## C2 Li1 O6 P1 in R32
PET-OMat-S (machine-learned potential) results
remark: without LO-TO splitting
highest phonon wavenumber at q = 0 (without LO–TO splitting): 1345 cm^-1

## O2 Pb1 Zn1 in P4mm, +2.4% strain along the [110] axis, no transverse cell relaxation
rev-vdW-DF2 results
mean nearest-neighbour (NN) spacing: 2.136 Å
min. O–1NN distance: 2.053 Å
longest O–neighbour distance in the first coordination sphere: 2.053 Å

## ordered ReS1.5Se0.5, two-dimensional crystal
PBEsol results
remark: doubtful
work function: 4.32 eV

## MnP-type NiSi, (010) biaxial strain, ε = -2%
PBEsol results
longest Ni–neighbour distance in the first coordination sphere: 2.649 Å
(010) out-of-plane strain: 2.388 %